Simulation summary

Compound  Space group  Theory  Volume [Å³ per atom]
TaNb<sub>2</sub>  Cmcm  HSEsol+SOC  17.5
SrAl<sub>2</sub>Te<sub>4</sub>  Cccm  PET-OMat-S (machine-learned potential)  34.5